Relaxed structures from a DFT study of interstitial Ag in InAl3P4 (P-43m)

They can include metastable forms and reference structures, such as a clean host or a free molecule. Learned potentials proposed many of the starting structures, and made any amorphous part.

A periodic cell (AgAl18In6P24, charge +1), relaxed in r2SCAN with forces of up to 0.11 eV/Å left:
49
Lattice="-5.5794 -5.5794 5.5794 -5.5794 5.5794 5.5794 -5.5794 0 -11.1589" pbc="T T T"
P -7.06 -1.455 -9.665
P -7.04 1.46 -7.02
Al -8.371 -2.701 -5.56
In -11.164 0.028 -5.563
In -5.579 0.027 -5.556
Al -8.37 2.753 -5.56
P -9.753 -4.054 -4.062
P -7.021 -1.428 -4.095
P -9.702 1.46 -4.099
Al -5.567 -2.762 -2.771
Al -8.353 0.021 -2.768
Al -2.795 0.013 -2.779
Al -11.107 2.848 -2.804
Al -11.217 -2.726 -2.732
Al -5.516 2.762 -2.726
P -9.679 -1.458 -1.454
P -12.577 1.515 -1.478
P -7.014 -4.086 -1.432
P -4.12 -1.43 -1.439
P -7.031 1.474 -1.433
P -9.698 4.147 -1.419
Al -8.351 -2.77 0.024
In -11.047 0.021 0.022
In -5.574 0.015 0.018
In -0.12 0.026 0.01
Al -8.353 2.812 0.018
Ag -13.952 0.024 0.053
P -9.686 -4.11 1.46
P -12.567 -1.485 1.522
P -7.035 -1.426 1.473
P -9.674 1.495 1.493
P -4.127 1.475 1.473
P -7.038 4.154 1.465
Al -5.589 -2.76 2.802
Al -8.361 0.016 2.814
Al -2.809 0.02 2.809
Al -5.634 2.769 2.772
Al -13.941 0.028 2.877
P -7.065 -4.079 4.118
P -4.143 -1.429 4.137
P -4.163 4.109 4.1
P -9.694 -1.424 4.153
P -7.049 1.471 4.155
Al -8.383 -2.767 5.601
In -11.157 0.022 5.596
Al -8.384 2.81 5.592
P -7.044 -1.43 7.038
P -9.721 1.492 7.047
Al -8.38 0.032 8.325

A periodic cell (AgAl18In6P24, charge +3), relaxed in r2SCAN with forces of up to 0.12 eV/Å left:
49
Lattice="-5.5794 -5.5794 5.5794 -5.5794 5.5794 5.5794 -5.5794 0 -11.1589" pbc="T T T"
P -7.031 -1.453 -9.672
P -7.032 1.459 -7.039
Al -8.496 -2.644 -5.663
In -5.569 0.045 -5.582
Al -8.393 2.754 -5.597
P -9.707 -4.137 -4.139
P -7.024 -1.394 -4.128
P -9.731 1.462 -4.127
Al -11.186 -2.808 -2.808
Al -8.362 0.039 -2.809
Al -2.753 0.02 -2.787
Al -11.162 2.777 -2.775
Al -5.568 2.757 -2.768
Al -5.468 -2.649 -2.688
P -9.619 -1.528 -1.554
P -6.996 -4.137 -1.464
P -4.057 -1.371 -1.384
P -12.663 1.472 -1.422
P -7.051 1.462 -1.446
P -9.758 4.075 -1.39
In -11.035 -0.206 -0.113
Al -8.357 -2.807 0.001
In -5.593 0.03 0.018
Al -8.363 2.779 0.013
P -12.616 -1.512 1.447
P -7.036 -1.452 1.429
Ag -12.562 1.428 1.402
P -4.123 1.476 1.448
P -9.684 -4.115 1.463
P -9.723 1.466 1.475
P -7.046 4.133 1.454
Al -5.602 -2.786 2.766
Al -8.38 -0.056 2.794
Al -2.782 0.028 2.769
Al -5.584 2.775 2.773
Al -14.024 -0.164 2.86
P -7.001 -4.103 4.142
P -9.686 -1.489 4.121
P -4.196 -1.368 4.056
P -7.08 1.478 4.092
P -4.135 4.087 4.12
In -5.586 5.511 5.548
Al -8.359 -2.802 5.586
In -11.093 -0.072 5.598
In -5.628 0.025 5.57
Al -8.348 2.794 5.604
P -7.031 -1.447 7.032
P -9.693 1.469 7.047
Al -8.399 -0.063 8.379

A periodic cell (AgAl18In6P24, charge +3, atomic moments summing to 1.1 μB), relaxed in r2SCAN:
49
Lattice="-5.5794 -5.5794 5.5794 -5.5794 5.5794 5.5794 -5.5794 0 -11.1589" pbc="T T T"
P -7.046 -1.442 -9.657
P -7.071 1.47 -7.01
Al -8.534 -2.674 -5.681
In -5.572 0.038 -5.575
Al -8.427 2.8 -5.587
P -9.749 -4.131 -4.122
P -7.052 -1.443 -4.125
P -9.734 1.469 -4.107
Al -11.214 -2.795 -2.793
Al -8.381 0.029 -2.793
Al -2.771 0.037 -2.781
Al -11.184 2.784 -2.771
Al -5.451 -2.676 -2.664
P -9.637 -1.535 -1.538
P -7.046 1.482 -1.459
P -7.016 -4.126 -1.431
P -4.063 -1.367 -1.378
P -12.68 1.461 -1.43
P -9.775 4.071 -1.381
In -11.023 -0.15 -0.131
Al -8.366 -2.79 0.024
In -5.592 0.03 0.028
Al -8.367 2.792 0.018
P -7.057 -1.431 1.444
Ag -12.581 1.437 1.414
P -9.708 -4.109 1.467
P -12.646 -1.443 1.479
P -9.714 1.459 1.479
P -4.136 1.496 1.463
P -7.063 4.141 1.464
Al -11.13 -2.774 2.822
Al -5.619 -2.774 2.776
Al -8.376 -0.023 2.821
Al -2.813 0.028 2.784
Al -5.609 2.792 2.79
Al -14.071 -0.102 2.907
P -7.03 -4.095 4.144
P -9.689 -1.46 4.139
P -4.22 -1.365 4.071
P -7.08 1.487 4.124
P -4.165 4.113 4.127
Al -8.369 -2.783 5.593
In -11.111 -0.054 5.616
In -5.634 0.04 5.595
Al -8.362 2.802 5.618
In -5.619 5.535 5.557
P -7.053 -1.434 7.046
P -9.716 1.482 7.057
Al -8.427 -0.039 8.38

A periodic cell (AgAl18In6P24, charge -1), relaxed in r2SCAN with forces of up to 0.15 eV/Å left:
49
Lattice="-5.5794 -5.5794 5.5794 -5.5794 5.5794 5.5794 -5.5794 0 -11.1589" pbc="T T T"
P -7.103 1.431 -7.034
Al -8.459 -2.78 -5.578
In -5.601 0.035 -5.592
Al -8.411 2.776 -5.572
P -7.029 -1.484 -4.167
P -9.74 1.426 -4.153
P -9.759 -4.165 -4.126
Al -11.221 -2.851 -2.793
Al -8.348 -0.048 -2.847
Al -2.827 -0.021 -2.773
Al -11.196 2.77 -2.785
Al -5.623 2.778 -2.777
Al -5.621 -2.786 -2.744
P -9.66 -1.639 -1.539
P -12.77 1.491 -1.494
P -7.071 -4.164 -1.441
P -4.16 -1.451 -1.416
P -7.048 1.426 -1.444
P -9.771 4.116 -1.424
In -10.261 0.712 -0.934
Al -8.404 -2.848 0.022
In -5.616 -0.003 0.025
In -0.04 -0.018 -0.016
Al -8.412 2.773 0.005
Ag -12.155 0.762 0.942
P -9.738 -4.146 1.49
P -12.679 -1.553 1.486
P -7.083 -1.469 1.462
P -1.494 -1.452 1.454
P -4.174 1.449 1.478
P -7.068 4.127 1.458
P -9.708 1.486 1.566
Al -5.634 -2.799 2.793
Al -14.01 -0.079 2.815
Al -8.416 -0.035 2.821
Al -2.843 -0.021 2.794
Al -5.641 2.784 2.798
P -7.081 -4.134 4.134
P -4.206 -1.448 4.123
P -7.096 1.451 4.138
P -4.184 4.094 4.123
P -9.733 -1.487 4.151
Al -8.409 -2.807 5.603
In -11.18 -0.015 5.582
In -5.646 0.003 5.584
Al -8.413 2.791 5.602
P -7.08 -1.469 7.048
P -9.751 1.445 7.044
Al -8.441 -0.034 8.378

A periodic cell (AgAl18In6P24, atomic moments summing to 0.2 μB), relaxed in r2SCAN with forces of up to 0.10 eV/Å left:
49
Lattice="-5.5794 -5.5794 5.5794 -5.5794 5.5794 5.5794 -5.5794 0 -11.1589" pbc="T T T"
P -7.038 1.445 -7.039
Al -8.369 -2.722 -5.582
In -5.576 -0.008 -5.591
Al -8.366 2.752 -5.581
P -9.753 -4.058 -4.088
P -7.019 -1.448 -4.117
P -9.699 1.444 -4.128
Al -5.567 -2.784 -2.784
Al -8.363 -0.006 -2.8
Al -2.785 0.004 -2.799
Al -11.095 2.852 -2.837
Al -11.222 -2.722 -2.746
Al -5.505 2.712 -2.732
P -7.022 -4.109 -1.46
P -9.676 -1.474 -1.467
P -4.113 -1.45 -1.463
P -7.038 1.439 -1.453
P -12.566 1.516 -1.499
P -9.678 4.132 -1.453
Al -8.349 -2.799 0.009
Ag -13.949 -0.022 0.004
In -11.055 0.001 0.004
In -5.572 -0.003 -0.005
In -0.099 -0.001 -0.015
Al -8.347 2.786 -0.003
P -9.686 -4.144 1.437
P -7.036 4.131 1.439
P -12.549 -1.516 1.509
P -7.037 -1.446 1.452
P -4.121 1.441 1.452
P -9.68 1.484 1.473
Al -5.651 2.715 2.728
Al -5.594 -2.784 2.778
Al -13.937 0.009 2.818
Al -8.369 0.005 2.791
Al -2.793 -0.007 2.794
P -7.059 -4.096 4.104
P -9.695 -1.45 4.13
P -4.139 -1.45 4.11
P -7.052 1.438 4.138
P -4.179 4.063 4.064
Al -8.39 -2.792 5.58
In -11.157 0.013 5.571
In -5.581 -0.009 5.58
Al -8.387 2.78 5.569
P -7.058 -1.446 7.026
P -9.721 1.469 7.034
P -7.057 4.106 7.041
Al -8.38 0.009 8.332

A periodic cell (AgAl18In6P24, charge +2, atomic moments summing to 0.6 μB), relaxed in r2SCAN:
49
Lattice="-5.5794 -5.5794 5.5794 -5.5794 5.5794 5.5794 -5.5794 0 -11.1589" pbc="T T T"
P -7.035 -1.456 -9.676
P -7.034 1.458 -7.037
Al -8.488 -2.664 -5.664
In -5.569 0.04 -5.584
Al -8.391 2.766 -5.593
P -9.721 -4.144 -4.14
P -7.025 -1.406 -4.13
P -9.726 1.458 -4.127
Al -11.188 -2.808 -2.813
Al -8.359 0.04 -2.808
Al -2.757 0.026 -2.79
Al -11.166 2.778 -2.782
Al -5.568 2.769 -2.773
Al -5.471 -2.668 -2.692
P -9.62 -1.535 -1.555
P -7.002 -4.142 -1.448
P -4.06 -1.382 -1.392
P -12.65 1.458 -1.435
P -7.042 1.459 -1.447
P -9.752 4.07 -1.394
In -11.031 -0.186 -0.12
Al -8.355 -2.805 0.006
In -5.589 0.028 0.019
Al -8.357 2.778 0.017
P -12.616 -1.499 1.449
P -7.04 -1.45 1.435
Ag -12.561 1.425 1.401
P -4.125 1.475 1.45
P -9.69 -4.119 1.459
P -9.714 1.452 1.466
P -7.042 4.13 1.458
Al -5.602 -2.788 2.769
Al -8.374 -0.033 2.799
Al -2.786 0.032 2.768
Al -5.587 2.779 2.781
Al -14.029 -0.135 2.865
P -7.01 -4.11 4.137
P -9.686 -1.482 4.12
P -4.188 -1.38 4.06
P -7.066 1.47 4.109
P -4.135 4.094 4.12
Al -8.362 -2.798 5.584
In -11.104 -0.061 5.596
In -5.62 0.023 5.576
Al -8.351 2.79 5.604
In -5.591 5.524 5.552
P -7.037 -1.448 7.033
P -9.7 1.463 7.044
Al -8.399 -0.044 8.376

A periodic cell (AgAl18In6P24, charge -1), relaxed in r2SCAN:
49
Lattice="-5.5794 -5.5794 5.5794 -5.5794 5.5794 5.5794 -5.5794 0 -11.1589" pbc="T T T"
P -7.02 1.437 -7.055
Al -8.345 -2.82 -5.614
In -11.1 -0.052 -5.591
In -5.597 -0.032 -5.602
Al -8.349 2.78 -5.604
In -11.139 5.535 -5.551
P -7.042 -1.482 -4.156
P -9.678 1.435 -4.153
P -9.678 -4.14 -4.149
P -12.577 -1.476 -4.145
P -12.595 4.087 -4.123
Al -11.136 -2.814 -2.813
Al -13.905 -0.027 -2.81
Al -8.345 -0.016 -2.82
Al -2.732 0.036 -2.843
Al -11.127 2.773 -2.813
P -3.911 -1.62 -1.68
P -7.04 1.495 -1.581
P -7.004 -4.152 -1.504
P -9.673 -1.489 -1.491
P -15.252 -1.44 -1.452
P -12.581 1.435 -1.489
P -9.705 4.144 -1.496
In -11.151 -0.048 -0.054
Al -8.371 2.799 -0.056
Al -8.391 -2.893 -0.042
Ag -5.294 -1.511 0.18
In -6.41 0.849 0.783
P -9.73 -4.171 1.425
P -12.591 -1.476 1.418
P -9.736 1.433 1.364
P -6.994 4.138 1.411
P -4.02 1.481 1.455
P -7.182 -1.717 1.599
Al -13.92 -0.019 2.747
Al -8.324 0.092 2.737
Al -11.133 2.756 2.717
Al -5.552 -2.908 2.824
Al -11.116 -2.791 2.764
Al -2.768 -0.019 2.762
Al -5.532 2.789 2.784
P -4.09 -1.5 4.087
P -9.652 -1.444 4.074
P -6.946 1.414 4.147
P -7.007 -4.182 4.168
Al -8.35 -2.792 5.545
In -11.123 -0.017 5.539
Al -8.283 2.741 5.528
P -9.652 1.421 7.003

A periodic cell (AgAl36In12P48, charge +1), relaxed in r2SCAN:
97
Lattice="5.5794 11.1589 5.5794 5.5794 5.5794 -11.1589 -5.5794 11.1589 -5.5794" pbc="T T T"
P 1.416 18.248 -15.227
Al 2.792 16.733 -13.866
P 1.44 15.275 -12.598
P 4.128 18.211 -12.603
P 4.099 23.766 -12.613
In 0 11.173 -11.169
Al 2.802 13.951 -11.159
In -0.004 16.755 -11.154
In 5.569 22.317 -11.161
In 5.576 11.172 -11.15
In 5.579 16.743 -11.149
Al 2.78 19.531 -11.146
P 4.113 9.712 -9.712
P 1.469 12.616 -9.712
P 7.038 12.617 -9.697
P -1.448 15.28 -9.708
P 4.126 15.284 -9.703
P 1.456 18.193 -9.695
P 7.032 18.201 -9.7
P 4.12 20.864 -9.704
P 7.026 23.761 -9.689
Al 8.352 11.15 -8.365
Al 2.793 11.165 -8.373
Al 5.578 13.949 -8.368
Al 0.061 13.993 -8.407
Al 2.799 16.742 -8.369
Al 8.35 16.731 -8.378
Al 5.574 19.531 -8.37
Al 2.784 22.311 -8.37
Al 5.577 25.102 -8.363
Al 5.519 8.413 -8.32
P 1.473 9.682 -7.053
P -1.425 12.667 -7.087
P 9.668 18.222 -7.063
P 4.1 7.033 -7.031
P 7.023 9.704 -7.022
P 4.118 12.619 -7.04
P 1.471 15.295 -7.026
P 7.028 15.284 -7.032
P 4.12 18.203 -7.039
P 1.451 20.862 -7.033
P 7.026 20.868 -7.037
P 4.113 23.776 -7.043
Al 2.793 2.793 -5.584
In -0.001 5.581 -5.575
Al 2.792 8.365 -5.564
Ag -2.79 11.16 -5.557
In 0.122 11.169 -5.578
In 5.573 11.172 -5.572
Al 8.349 13.941 -5.579
Al -2.793 14.029 -5.576
Al 2.807 13.959 -5.578
In 5.576 16.748 -5.583
In 0.002 16.751 -5.589
In 11.032 16.752 -5.58
Al 2.784 19.527 -5.585
Al 8.35 19.539 -5.578
P 1.472 7.02 -4.118
P -1.404 9.654 -4.074
P 4.126 9.704 -4.124
P 1.485 12.639 -4.097
P 7.031 12.615 -4.113
P -1.442 15.3 -4.116
P 4.131 15.29 -4.124
P 9.68 15.264 -4.106
P 1.457 18.195 -4.122
P 7.037 18.195 -4.121
P 4.135 20.858 -4.141
Al 2.786 22.315 -2.866
Al -0.002 2.796 -2.796
Al 2.805 5.57 -2.787
Al 5.58 8.37 -2.788
Al 2.805 11.153 -2.779
Al 0 13.956 -2.782
Al 5.577 13.95 -2.787
Al 2.783 16.727 -2.794
Al 8.35 16.733 -2.781
Al -0.059 19.483 -2.831
Al 5.577 19.523 -2.798
Al 0.064 8.323 -2.739
P 1.44 4.14 -1.461
P -1.459 7.035 -1.461
P 4.118 7.041 -1.46
P 4.119 12.624 -1.457
P 1.451 15.285 -1.451
P 4.127 18.186 -1.472
P 1.409 20.82 -1.499
P 1.465 9.713 -1.44
P 7.027 15.281 -1.448
Al 2.789 8.364 0.003
In 5.574 11.161 -0.01
Al 2.786 13.947 0.001
Al 2.79 19.453 0.003
P 4.114 9.711 1.445
P 7.025 12.627 1.444
P 4.123 15.282 1.451
Al 2.793 16.727 2.792

A periodic cell (AgAl36In12P48, charge -1), relaxed in r2SCAN with forces of up to 0.14 eV/Å left:
97
Lattice="5.5794 11.1589 5.5794 5.5794 5.5794 -11.1589 -5.5794 11.1589 -5.5794" pbc="T T T"
P 1.47 18.152 -15.259
Al 2.754 16.618 -13.91
P 1.407 15.237 -12.571
P 4.094 18.163 -12.618
Al 2.801 13.915 -11.183
Al 2.782 19.508 -11.164
In -0.015 16.722 -11.138
In 5.568 22.317 -11.147
P 4.192 9.641 -9.766
P 1.493 12.58 -9.745
P -1.445 15.25 -9.701
P 4.127 15.261 -9.708
P 1.453 18.193 -9.708
P 4.123 20.837 -9.71
P 7.03 23.746 -9.697
Al 5.594 8.328 -8.366
Al 2.865 11.083 -8.44
Al 0.047 13.92 -8.359
Al 5.614 13.929 -8.386
Al 2.8 16.747 -8.384
Al 5.593 19.507 -8.382
Al 2.788 22.288 -8.375
Al 5.573 25.074 -8.368
P 1.535 9.534 -7.122
P 4.168 12.597 -7.077
P -1.566 12.65 -7.07
P 1.47 15.326 -7.053
P 7.053 15.269 -7.051
P 4.136 7.004 -7.041
P 7.042 9.684 -7.045
P 4.135 18.192 -7.048
P 1.453 20.842 -7.04
P 7.045 20.83 -7.044
P 4.108 23.747 -7.044
In 0.954 11.901 -6.534
Al 2.809 8.325 -5.576
In 5.594 11.156 -5.594
Al 2.774 13.923 -5.625
Al 8.371 13.93 -5.586
Al -2.835 13.959 -5.576
In 0.004 16.744 -5.591
In 5.585 16.715 -5.602
Al 2.798 19.514 -5.584
Al 8.386 19.487 -5.601
In 5.591 22.303 -5.601
Al 2.795 25.091 -5.581
Ag -0.931 11.872 -4.663
P 4.13 15.263 -4.151
P 7.046 18.155 -4.153
P 1.469 7.008 -4.121
P -1.506 9.6 -4.074
P 4.127 9.703 -4.139
P 7.042 12.601 -4.121
P -1.451 15.281 -4.13
P 9.71 15.257 -4.135
P 1.468 18.176 -4.127
P 4.136 20.847 -4.134
P 1.48 12.658 -4.014
Al 2.801 5.545 -2.802
Al 0.004 8.352 -2.8
Al 5.576 8.361 -2.802
Al 2.782 11.133 -2.779
Al 5.58 13.941 -2.801
Al -2.789 16.726 -2.796
Al 2.799 16.707 -2.8
Al 8.379 16.714 -2.8
Al 0.007 19.506 -2.799
Al 5.576 19.473 -2.817
Al 2.778 22.278 -2.786
Al -0.009 13.963 -2.737
P 1.447 4.12 -1.474
P -1.444 7.011 -1.473
P 4.123 7.022 -1.478
P 1.452 9.684 -1.453
P 4.129 12.604 -1.469
P 7.041 15.265 -1.463
P -1.458 18.184 -1.467
P 4.114 18.168 -1.467
P 1.448 20.829 -1.452
P 1.456 15.291 -1.432
In 0.015 5.581 -0.025
Al 2.799 8.349 -0.02
In -0.005 11.144 -0.006
In 5.585 11.154 -0.012
Al 2.799 13.933 -0.008
In 5.588 16.731 -0.011
Al 2.791 19.506 0.01
In 0.009 22.305 -0.003
P 1.476 7.023 1.435
P 4.137 9.681 1.434
P 1.468 12.594 1.442
P 7.045 12.591 1.447
P 4.132 15.269 1.443
Al 2.804 11.133 2.77
Al 5.589 13.93 2.772
Al 2.794 16.713 2.788
P 4.137 12.587 4.096

A periodic cell (AgAl36In12P48, atomic moments summing to 0.2 μB), relaxed in r2SCAN:
97
Lattice="5.5794 11.1589 5.5794 5.5794 5.5794 -11.1589 -5.5794 11.1589 -5.5794" pbc="T T T"
P 1.401 18.249 -15.225
Al 0 13.946 -13.942
Al 2.784 16.742 -13.877
P 1.448 15.278 -12.602
P 4.128 18.211 -12.605
P 4.099 23.764 -12.613
In 0.006 11.168 -11.165
In 5.581 11.158 -11.153
Al 2.807 13.947 -11.164
Al -2.786 13.951 -11.161
In 0 16.745 -11.152
In 5.582 16.739 -11.154
Al 2.781 19.531 -11.15
In 5.571 22.312 -11.159
P 4.107 9.717 -9.709
P 1.477 12.62 -9.722
P 7.033 12.621 -9.7
P -1.453 15.284 -9.706
P 4.123 15.289 -9.705
P 1.455 18.201 -9.699
P 7.032 18.203 -9.704
P 4.116 20.866 -9.7
P 7.024 23.765 -9.693
Al 2.796 11.17 -8.377
Al 8.349 11.151 -8.37
Al 0.078 13.996 -8.423
Al 5.579 13.953 -8.372
Al 2.8 16.749 -8.375
Al 8.352 16.736 -8.378
Al 5.579 19.533 -8.371
Al 2.786 22.316 -8.367
Al 5.509 8.411 -8.315
P 1.486 9.685 -7.061
P -1.4 12.672 -7.095
P 9.672 18.224 -7.06
P 4.101 7.031 -7.024
P 7.026 9.707 -7.027
P 4.121 12.625 -7.042
P 1.482 15.303 -7.036
P 7.033 15.288 -7.035
P 4.125 18.206 -7.039
P 1.456 20.865 -7.034
P 7.033 20.871 -7.043
P 4.119 23.779 -7.039
In 0.003 5.576 -5.572
Al 2.793 8.361 -5.565
Ag -2.791 11.157 -5.575
In 0.128 11.165 -5.583
In 5.572 11.166 -5.578
Al 8.346 13.937 -5.578
Al -2.791 14.002 -5.579
Al 2.807 13.961 -5.581
In 0 16.737 -5.592
In 5.579 16.747 -5.582
In 11.029 16.745 -5.572
Al 2.785 19.525 -5.584
Al 8.351 19.539 -5.577
P 1.473 7.023 -4.12
P -1.411 9.665 -4.072
P 4.122 9.707 -4.122
P 1.485 12.646 -4.101
P 7.028 12.612 -4.114
P -1.45 15.295 -4.115
P 4.131 15.293 -4.122
P 9.668 15.262 -4.099
P 1.455 18.192 -4.128
P 7.036 18.198 -4.12
P 4.131 20.86 -4.138
Al 2.793 22.322 -2.857
Al 0.003 2.795 -2.795
Al -2.785 5.575 -2.788
Al 2.805 5.572 -2.788
Al 5.581 8.373 -2.79
Al 2.805 11.16 -2.782
Al 5.578 13.948 -2.787
Al 0.001 13.956 -2.784
Al 2.788 16.734 -2.793
Al 8.349 16.737 -2.776
Al -0.058 19.48 -2.832
Al 5.58 19.528 -2.797
Al 0.062 8.322 -2.746
P 1.451 4.135 -1.467
P -1.451 7.036 -1.461
P 4.124 7.043 -1.461
P 4.123 12.624 -1.451
P 1.457 15.291 -1.455
P 7.03 15.281 -1.451
P 4.132 18.191 -1.466
P 1.41 20.822 -1.503
P 1.471 9.714 -1.448
Al 2.788 8.361 0
In 5.578 11.157 -0.004
Al 2.787 13.951 0.003
Al 2.789 19.458 0.005
P 4.111 9.711 1.448
P 7.028 12.627 1.446
P 4.121 15.286 1.457

A periodic cell (AgAl18In6P24, charge +1), relaxed in r2SCAN:
49
Lattice="-5.5794 -5.5794 5.5794 -5.5794 5.5794 5.5794 -5.5794 0 -11.1589" pbc="T T T"
P -7.06 1.458 -7.048
In -5.503 0.083 -5.669
Al -8.385 -2.774 -5.645
Al -8.38 2.787 -5.585
P -9.795 -4.208 -4.212
P -6.955 -1.37 -4.204
P -9.72 1.467 -4.139
Al -11.232 -2.776 -2.808
Ag -8.363 -2.804 -2.791
Al -13.95 -0.002 -2.785
Al -2.791 -0.001 -2.794
Al -8.372 0.068 -2.791
Al -11.164 2.787 -2.797
Al -5.58 2.787 -2.782
P -12.62 1.459 -1.467
P -9.704 4.098 -1.455
P -9.787 -1.375 -1.38
P -4.105 -1.44 -1.436
P -7.024 1.465 -1.442
In -5.575 0.002 0.001
Al -8.361 2.787 0.005
Al -8.357 -2.774 0.065
In -11.236 0.082 0.086
P -4.125 1.453 1.446
P -9.701 -4.12 1.467
P -12.617 -1.48 1.453
P -1.476 -1.473 1.466
P -7.019 -1.434 1.471
P -9.682 1.459 1.469
P -7.044 4.103 1.477
Al -5.582 -2.791 2.79
Al -13.95 -0.065 2.789
Al -8.36 0.001 2.804
Al -2.803 0.001 2.775
Al -11.092 2.803 2.807
Al -5.582 2.761 2.789
P -7.046 -4.121 4.107
P -9.684 -1.476 4.112
P -4.142 -1.437 4.106
P -7.039 1.455 4.133
P -4.118 4.101 4.101
P -12.528 1.368 4.215
In -5.67 5.479 5.486
Al -8.367 -2.805 5.576
In -5.586 0.003 5.573
Al -8.375 2.775 5.585
In -11.068 -0.102 5.671
P -7.055 -1.436 7.012
P -9.696 1.458 7.055

A periodic cell (AgAl18In6P24, charge -1), relaxed in r2SCAN:
49
Lattice="-5.5794 -5.5794 5.5794 -5.5794 5.5794 5.5794 -5.5794 0 -11.1589" pbc="T T T"
P -7.041 1.454 -7.033
Al -8.375 -2.732 -5.604
Al -8.373 2.763 -5.558
In -11.153 5.562 -5.559
In -11.153 -0.007 -5.544
In -5.633 0.035 -5.513
P -9.795 -4.008 -4.191
P -7.102 -1.397 -4.072
P -9.729 1.469 -4.086
Al -11.18 -2.762 -2.765
Al -2.791 -0.01 -2.755
Al -11.251 2.724 -2.771
Al -5.593 2.752 -2.775
Al -8.396 0.038 -2.743
P -4.147 -1.469 -1.467
P -12.7 1.402 -1.48
P -9.706 -1.461 -1.436
P -7.058 1.46 -1.396
P -7.02 -4.073 -1.346
P -10.016 3.807 -1.135
Al -8.398 -2.779 0.048
In -5.585 -0.025 0.008
In -11.117 0.07 -0.019
Al -8.413 2.698 0.132
P -12.56 -1.509 1.408
P -9.696 -4.143 1.487
P -7.033 -1.463 1.49
P -1.479 -1.452 1.462
P -4.144 1.45 1.468
P -7.045 4.109 1.503
P -9.659 1.358 1.582
Al -13.126 0.993 1.863
Al -11.207 2.755 2.739
Al -5.591 -2.786 2.818
Al -2.796 0.018 2.782
Al -5.606 2.764 2.823
Al -8.343 -0.064 2.881
Ag -13.685 -0.752 3.534
P -4.134 -1.412 4.099
P -4.15 4.091 4.144
P -7.04 -4.134 4.151
P -9.718 -1.496 4.169
P -7.047 1.442 4.18
Al -8.378 -2.81 5.609
In -11.151 -0.022 5.624
Al -8.401 2.804 5.59
P -7.063 -1.451 7.048
P -9.724 1.462 7.06
Al -8.427 -0.036 8.369

A periodic cell (AgAl18In6P24, charge -1), relaxed in r2SCAN with forces of up to 0.13 eV/Å left:
49
Lattice="-5.5794 -5.5794 5.5794 -5.5794 5.5794 5.5794 -5.5794 0 -11.1589" pbc="T T T"
Al -8.339 0.017 -8.39
P -9.673 -1.431 -7.058
P -7.017 1.452 -7.029
Al -8.353 -2.77 -5.6
Al -8.352 2.764 -5.578
In -5.581 0.01 -5.542
P -9.71 1.439 -4.207
P -9.673 -4.089 -4.149
P -7.055 -1.45 -4.117
P -12.591 -1.426 -4.091
P -12.575 4.136 -4.127
Al -11.135 -2.813 -2.78
Al -13.935 0.033 -2.778
Al -8.438 0.017 -2.787
Al -11.123 2.731 -2.797
Al -2.742 0.092 -2.717
P -6.98 -4.109 -1.472
P -4.091 -1.435 -1.48
P -6.93 1.385 -1.536
P -9.757 4.214 -1.523
P -9.714 -1.501 -1.427
P -15.21 -1.428 -1.404
P -12.616 1.448 -1.43
Al -9.339 1.802 -0.901
Ag -7.641 3.468 -0.253
Al -8.339 -2.816 -0.021
In -16.709 0.016 0.007
In -5.545 -0.013 0.011
In -11.276 -0.125 0.061
P -7.018 -1.458 1.448
P -9.751 1.401 1.446
P -9.659 -4.118 1.453
P -12.666 -1.537 1.542
P -4.104 1.479 1.457
P -6.775 4.391 1.728
Al -11.139 2.801 2.748
Al -11.089 -2.794 2.802
Al -5.55 -2.764 2.79
Al -8.354 0.015 2.759
Al -13.946 0.053 2.79
Al -5.494 2.831 2.849
P -9.66 -1.419 4.139
P -7.017 1.478 4.095
P -6.995 -4.043 4.191
In -5.594 -0.012 5.534
Al -8.344 -2.734 5.619
In -11.05 0.101 5.607
Al -8.313 2.851 5.551
P -9.608 1.549 7.041

A periodic cell (AgAl18In6P24, charge +1), relaxed in HSE06:
49
Lattice="-5.5794 -5.5794 5.5794 -5.5794 5.5794 5.5794 -5.5794 0 -11.1589" pbc="T T T"
P -7.06 -1.448 -9.672
P -7.037 1.455 -7.015
Al -8.374 -2.692 -5.559
In -11.166 0.021 -5.566
In -5.57 0.023 -5.557
Al -8.369 2.744 -5.557
P -9.756 -4.052 -4.057
P -12.62 -1.429 -4.115
P -7.016 -1.423 -4.101
P -9.708 1.455 -4.102
Al -5.571 -2.76 -2.766
Al -8.349 0.024 -2.773
Al -2.795 0.014 -2.779
Al -11.109 2.852 -2.81
Al -11.216 -2.724 -2.724
Al -5.521 2.762 -2.723
P -9.675 -1.448 -1.452
P -12.572 1.52 -1.477
P -7.014 -4.089 -1.425
P -4.119 -1.43 -1.437
P -7.029 1.469 -1.429
P -9.699 4.144 -1.422
Al -8.356 -2.771 0.027
Ag -13.952 0.024 0.046
In -11.034 0.024 0.026
In -5.579 0.007 0.018
In -0.123 0.027 0.009
Al -8.352 2.812 0.018
P -9.691 -4.111 1.466
P -12.564 -1.481 1.524
P -7.038 -1.43 1.474
P -9.675 1.5 1.495
P -4.13 1.47 1.465
P -7.039 4.154 1.465
Al -5.59 -2.761 2.805
Al -8.362 0.016 2.813
Al -2.807 0.025 2.806
Al -5.634 2.765 2.764
Al -13.94 0.032 2.884
P -7.067 -4.08 4.123
P -4.141 -1.423 4.134
P -4.167 4.102 4.097
P -9.694 -1.426 4.151
P -7.047 1.469 4.152
Al -8.383 -2.764 5.604
In -11.157 0.015 5.596
Al -8.382 2.808 5.591
P -9.727 1.492 7.043
Al -8.382 0.036 8.319
